First-principles data

Compound & Space group & Case & Method & Remark & Result \\
\hline
Sr4SnAs & Cmcm, No. 63 & - & r²SCAN & - & lowest optical-branch frequency at the BZ center (negative for an imaginary mode) -33.01 cm^-1 \\
Hf3InN4 & Pm-3m, No. 221 & - & HSE & - & calculated band gap 0.00 eV \\
V4W & R-3m, No. 166 & - & r²SCAN & - & calculated band gap 0.00 eV \\
α-Zn2V2O7 & - & +0.75% [010]/[100] shear strain & PET-MAD-S 1.6 (machine-learned potential) & - & E_strain 0.063 meV/atom; shearing stress (τ) 0.194 GPa \\
ScGaN2 & P-3m1, No. 164 & - & r²SCAN & - & calculated E_g (direct) 1.385 eV \\
Ir4Sb4TeSe3 & R3, No. 146 & - & PET-OMAD-S (machine-learned potential) & - & Hill-averaged shear modulus G_H 77.78 GPa; Young's modulus (Voigt–Reuss–Hill average) 195.8 GPa; single-crystal elastic constant C11 242.6 GPa; single-crystal elastic constant C12 89.36 GPa; single-crystal elastic constant C13 85.20 GPa; single-crystal elastic constant C33 214.8 GPa \\
PtAu & P4/nmm, No. 129 & - & r²SCAN & - & electronic DOS in a window of about ±0.2 eV centered on the Fermi energy 0.895 states/eV per atom; Fermi-surface average of v_F 4.100 10⁵ m/s; Drude plasma energy ħω_p averaged over directions 5.939 eV; in-plane Drude plasma frequency 6.422 eV; Drude plasma energy ħω_p along the c axis 4.830 eV; product of resistivity and electron mean free path, averaged over directions 8.611 10⁻¹⁶ Ω m² \\
Mo2RuAl3 & P6_3/mmc, No. 194 & constrained to the Nb2RuAl3 lattice & rev-vdW-DF2 & - & electronic DOS in a window of about ±0.4 eV centered on the Fermi energy 0.578 states/eV per atom \\
CdMg4O5 & I-4m2 & +2.25% shear strain between [001] and [100] & r²SCAN & - & average nearest-neighbor distance 1.996 Å; minimum first-shell coordination distance d_min of Mg 1.969 Å; longest Mg bond length in the first coordination shell 1.989 Å \\
Pd2In3 & P-3m1, No. 164 & uniaxially strained by +1.2% along [0001] & GGA-PBEsol & doubtful: the k-mesh, or the interpolation on it, may be too coarse; without LO-TO splitting & highest Γ-point phonon frequency 178 cm^-1 \\
Rb2NaInICl3 & Pm & - & HSE & doubtful: the cell and its end members may not have kept one structure & energy relative to the composition-weighted average of Rb2NaInI4 and Rb2NaInCl4 in their P2/m forms 4.755 meV/atom \\
TiVMo2N2 & Imm2, No. 44 & - & vdW-DF & - & E_form -0.85 eV atom⁻¹ \\
TiP-type ZrAs & - & at 10 gigapascals & GGA-PBEsol & - & electronic DOS in a window of about ±0.2 eV centered on the Fermi energy 0.268 states/eV per atom \\
TiAuZn2 & P4/mmm, No. 123 & - & GGA-PBEsol & - & electronic DOS in a window of about ±0.2 eV centered on the Fermi energy 0.925 states/eV per atom; Fermi-surface average of v_F 3.573 10⁵ m/s; Hill-averaged shear modulus G_H 41.69 GPa; Young's modulus (Voigt–Reuss–Hill average) 113.1 GPa; single-crystal elastic constant C11 159.9 GPa; single-crystal elastic constant C12 131.9 GPa \\
InAl3Sb4 & P-43m & - & BEEF-vdW & - & volume per atom 32.0 A^3/atom \\
InAlPSb & Pmm2, No. 25 & - & r²SCAN & without LO-TO splitting & highest Γ-point phonon frequency 381 cm^-1 \\
AgZnVO4 & I-4, No. 82 & ε_biax = +1.6% in the (100) plane & r²SCAN & - & calculated band gap 2.48 eV \\
In3AuP4 & I-42m & - & PET-OMAD-S (machine-learned potential) & doubtful: the cell is unstable against strain in DFT & compression modulus 70 GPa \\
Ba2Ag2Cd2S5 & C2/m, No. 12 & - & PET-OMAD-S+D3(BJ) (machine-learned potential) & - & volume per atom 22.3 A^3/atom \\
AlBN2 & R3m & - & M11 & - & calculated E_g (direct) 10.73 eV \\
Ti2Pt2Au2InAl & P-4m2, No. 115 & constrained to the Ti2Pt2Cu2InAl lattice & HSE & - & calculated band gap 0.00 eV \\
SiGe2 & Imm2, No. 44 & - & MACE-MPA-0 (machine-learned potential) & without LO-TO splitting & highest Γ-point phonon frequency 337 cm^-1 \\
CdNbNi2 & P4/mmm & on the lattice of CdNbPt2 & r²SCAN & - & electronic DOS in a window of about ±0.2 eV centered on the Fermi energy 0.773 states/eV per atom \\
MgCdSi2P4 & I-4, No. 82 & ε_biax = +1.2% in the (001) plane & DFT-LDA & - & volume per atom 20.7 A^3/atom \\